Simulation summary

crystal	system	method	remark	result
bcc W(110) with 7.9 × 10¹⁴ atoms/cm² of randomly deposited N after a post-deposition anneal	mean of 2 samples, 114 Å² surface cell	PBEsol with spin–orbit coupling + Boltzmann transport	the same calculation in r2SCAN missed its lab check	diffuseness 1 - p of electron scattering (share of drift momentum lost, 0 if specular) 0.630; added resistivity times thickness per surface of a thick film (averaged over current directions) 9.92 μΩ cm nm; added resistivity times thickness per surface of a thick film (current along [001]) 11.96 μΩ cm nm; added resistivity times thickness per surface of a thick film (current along [1-10]) 7.88 μΩ cm nm
C54 TiSi2(001) with one surface Ti vacancy per cell	157 Å² surface cell, with a the shortest axis and c the longest	PBEsol + Boltzmann transport	the same calculation in r2SCAN missed its lab check on pure metals; the bare face reconstructs in this cell	diffuseness 1 - p of electron scattering (share of drift momentum lost, 0 if specular) 0.703; added resistivity times thickness per surface of a thick film (averaged over current directions) 11.60 μΩ cm nm; added resistivity times thickness per surface of a thick film (current along [100]) 12.44 μΩ cm nm; added resistivity times thickness per surface of a thick film (current along [010]) 10.76 μΩ cm nm; diffuse-scattering cross-section per defect 71.9 Å²; rise in resistivity times thickness over the clean surface's, scaled to one defect per nm² 11.86 μΩ cm nm
bcc Mo(110) roughened by 0.5 monolayer of its own atoms on random lattice sites and then with 3.6 Cl atoms per nm², deposited at random and annealed	mean of 2 samples, 112 Å² surface cell	r²SCAN + Boltzmann transport	this method missed its lab check	diffuseness 1 - p of electron scattering (share of drift momentum lost, 0 if specular) 0.784; added resistivity times thickness per surface of a thick film (averaged over current directions) 8.26 μΩ cm nm; added resistivity times thickness per surface of a thick film (current along [001]) 9.90 μΩ cm nm; added resistivity times thickness per surface of a thick film (current along [1-10]) 6.62 μΩ cm nm
aluminum-terminated (100) face of theta-phase CuAl2 after adsorption of one oxygen atom per cell	cut with its top layer 1.09 Å above the next (Al) layer, 115 Å² surface cell	PBEsol + Boltzmann transport	the same calculation in r2SCAN missed its lab check on pure metals; the bare face reconstructs in this cell; includes a change of the whole surface's reconstruction	diffuseness 1 - p of electron scattering (share of drift momentum lost, 0 if specular) 0.632; added resistivity times thickness per surface of a thick film (averaged over current directions) 8.93 μΩ cm nm; added resistivity times thickness per surface of a thick film (current along [001]) 7.38 μΩ cm nm; added resistivity times thickness per surface of a thick film (current along [010]) 10.46 μΩ cm nm; diffuse-scattering cross-section per defect 19.2 Å²; rise in resistivity times thickness over the clean surface's, scaled to one defect per nm² 2.72 μΩ cm nm
Al termination of CsCl-type NiAl(111) with atomic H adsorbed at a coverage of one atom per cell	128 Å² surface cell	r²SCAN + Boltzmann transport	this method missed its lab check on pure metals	diffuseness 1 - p of electron scattering (share of drift momentum lost, 0 if specular) 0.757; added resistivity times thickness per surface of a thick film 11.95 μΩ cm nm; diffuse-scattering cross-section per defect -2.3 Å²; rise in resistivity times thickness over the clean surface's, scaled to one defect per nm² -0.37 μΩ cm nm
fcc Cu(100) roughened by a compact island of about half a monolayer of its own atoms	102 Å² surface cell	r²SCAN + Boltzmann transport	this method missed its lab check	diffuseness 1 - p of electron scattering (share of drift momentum lost, 0 if specular) 0.488; added resistivity times thickness per surface of a thick film 5.56 μΩ cm nm
Al-terminated CsCl-type RuAl(100) with 16.1 O atoms per nm², deposited at random and annealed	mean of 2 samples, 142 Å² surface cell	LAK + Boltzmann transport	the same calculation in r2SCAN missed its lab check on pure metals; a wider cell would probably scatter more	diffuseness 1 - p of electron scattering (share of drift momentum lost, 0 if specular) 0.461; added resistivity times thickness per surface of a thick film 3.79 μΩ cm nm
IrSi (MnP-type) (100) plane, Si-terminated, no roughness or adsorbates	cut with its top layer 1.00 Å above the next (Ir) layer, primitive surface cell	r²SCAN + Boltzmann transport	this method missed its lab check on pure metals	diffuseness 1 - p of electron scattering (share of drift momentum lost, 0 if specular) 0.270; added resistivity times thickness per surface of a thick film (averaged over current directions) 5.82 μΩ cm nm; added resistivity times thickness per surface of a thick film (current along [010]) 0.29 μΩ cm nm; added resistivity times thickness per surface of a thick film (current along [001]) 11.37 μΩ cm nm; diffuseness 1 - p of electron scattering (share of drift momentum lost, 0 if specular) (before relaxation) 0.092; added resistivity times thickness per surface of a thick film (if it were fully diffuse) 21.54 μΩ cm nm
CsCl-type RhAl(110) with 6.0 N atoms per nm², deposited at random and annealed	mean of 2 samples, 100 Å² surface cell	PBEsol + Boltzmann transport	the same calculation in r2SCAN missed its lab check on pure metals; a wider cell would probably scatter more; some of the deposited atoms didn't stay	diffuseness 1 - p of electron scattering (share of drift momentum lost, 0 if specular) 0.574; added resistivity times thickness per surface of a thick film (averaged over current directions) 15.89 μΩ cm nm; added resistivity times thickness per surface of a thick film (current along [001]) 20.11 μΩ cm nm; added resistivity times thickness per surface of a thick film (current along [1-10]) 11.66 μΩ cm nm
L10 TiAl(111) with a flat, clean surface	111 Å² surface cell	r²SCAN + Boltzmann transport	this method missed its lab check on pure metals	diffuseness 1 - p of electron scattering (share of drift momentum lost, 0 if specular) 0.826; added resistivity times thickness per surface of a thick film (averaged over current directions) 15.07 μΩ cm nm; added resistivity times thickness per surface of a thick film (current along [1-10]) 12.38 μΩ cm nm; added resistivity times thickness per surface of a thick film (current along [11-2]) 17.75 μΩ cm nm; diffuseness 1 - p of electron scattering (share of drift momentum lost, 0 if specular) (before relaxation) 0.796; added resistivity times thickness per surface of a thick film (if it were fully diffuse) 18.24 μΩ cm nm
hcp Ru(11-20) with one adsorbed Ru atom per cell	80 Å² surface cell	LAK + Boltzmann transport	the same calculation in r2SCAN missed its lab check	diffuseness 1 - p of electron scattering (share of drift momentum lost, 0 if specular) 0.806; added resistivity times thickness per surface of a thick film (averaged over current directions) 6.19 μΩ cm nm; added resistivity times thickness per surface of a thick film (current along [0001]) 3.31 μΩ cm nm; added resistivity times thickness per surface of a thick film (current along [1-100]) 9.07 μΩ cm nm; diffuse-scattering cross-section per defect 12.9 Å²; rise in resistivity times thickness over the clean surface's, scaled to one defect per nm² 0.99 μΩ cm nm
fcc Ir(110) roughened by a half-monolayer strip of its own atoms between two straight steps	steps about 15.4 Å apart, 84 Å² surface cell	PBEsol + Boltzmann transport	the same calculation in r2SCAN missed its lab check	diffuseness 1 - p of electron scattering (share of drift momentum lost, 0 if specular) 0.678; added resistivity times thickness per surface of a thick film (averaged over current directions) 4.71 μΩ cm nm; added resistivity times thickness per surface of a thick film (current along [1-10], parallel to the steps) 3.16 μΩ cm nm; added resistivity times thickness per surface of a thick film (current along [001], across the steps) 6.24 μΩ cm nm
fcc Rh(111) with 8.0 N atoms per nm², deposited at random and annealed	mean of 2 samples, 100 Å² surface cell	PBEsol + Boltzmann transport	the same calculation in r2SCAN missed its lab check	diffuseness 1 - p of electron scattering (share of drift momentum lost, 0 if specular) 0.808; added resistivity times thickness per surface of a thick film 4.22 μΩ cm nm
Si-terminated B20 CoSi(201) with a flat, clean surface	cut with its top layer 0.37 Å above the next (Si) layer, primitive surface cell	r²SCAN + Boltzmann transport	this method missed its lab check on pure metals; leaves out conduction by topological surface states; a lower electronic state was found but not used	diffuseness 1 - p of electron scattering (share of drift momentum lost, 0 if specular) 0.280; added resistivity times thickness per surface of a thick film (averaged over current directions) 58.24 μΩ cm nm; added resistivity times thickness per surface of a thick film (current along [010]) 32.99 μΩ cm nm; added resistivity times thickness per surface of a thick film (current along [10-2]) 83.28 μΩ cm nm; diffuseness 1 - p of electron scattering (share of drift momentum lost, 0 if specular) (before relaxation) 0.262; added resistivity times thickness per surface of a thick film (if it were fully diffuse) 207.92 μΩ cm nm
N/OsAl(110), CsCl-type substrate, one adsorbed N atom per cell	102 Å² surface cell	PBEsol with spin–orbit coupling + Boltzmann transport	the same calculation in r2SCAN missed its lab check on pure metals; the bare face reconstructs in this cell	diffuseness 1 - p of electron scattering (share of drift momentum lost, 0 if specular) 0.667; added resistivity times thickness per surface of a thick film (averaged over current directions) 7.75 μΩ cm nm; added resistivity times thickness per surface of a thick film (current along [001]) 5.59 μΩ cm nm; added resistivity times thickness per surface of a thick film (current along [1-10]) 9.90 μΩ cm nm; diffuse-scattering cross-section per defect 19.6 Å²; rise in resistivity times thickness over the clean surface's, scaled to one defect per nm² 2.28 μΩ cm nm
D022 Al3V(112) with a flat, clean surface	primitive surface cell	r²SCAN + Boltzmann transport	this method missed its lab check on pure metals	diffuseness 1 - p of electron scattering (share of drift momentum lost, 0 if specular) 0.621; added resistivity times thickness per surface of a thick film (averaged over current directions) 114.64 μΩ cm nm; added resistivity times thickness per surface of a thick film (current along [11-1]) 139.31 μΩ cm nm; added resistivity times thickness per surface of a thick film (current along [1-10]) 90.56 μΩ cm nm; diffuseness 1 - p of electron scattering (share of drift momentum lost, 0 if specular) (before relaxation) 0.596; added resistivity times thickness per surface of a thick film (if it were fully diffuse) 184.58 μΩ cm nm